Calculated properties

crystal, symmetry, case, method, remark, result
ordered KBr0.25Cl0.75, Pm-3m, -, HSE03, -, calculated band gap 6.01 eV
(100) ordered InAs0.5Sb0.5 surface, Pmn2_1, slab thickness = 9.1 Å, PBE, -, ionization potential 4.73 eV
SrCaSi, Pnma, "(001) surface, 18.0 Å film", HSE06@PBE, -, calculated smallest direct gap 0.650 eV
molybdomenite (lead(II) selenite), -, "2D sheet, 2L", LDA, -, cleavage energy 1.13 J/m2
TiN, I4/mmm, -, TPSS, -, density of states within about 0.4 eV of the Fermi level 0.422 states/eV per atom
MnFe2Al, I4/mmm, "Cr_Mn, substitution level 1/8", PBEsol, -, lattice constant a 3.953 Å; lattice constant c 5.609 Å; mean distance from the doped site to its 8 nearest neighbours 2.404 Å; change in volume per atom 0.039 %
C15 CaAl2, -, "neutral Vac_Ca, 24-atom host supercell", r²SCAN, -, mean outward shift of the defect site's first shell of neighbours -0.015 Å; largest shift of a host atom 0.200 Å
(110) ordered In0.2Al0.8 surface, I4/mmm, slab thickness = 6.3 Å, PBE, doubtful, density of states within about 0.2 eV of the Fermi level 0.465 states/eV per atom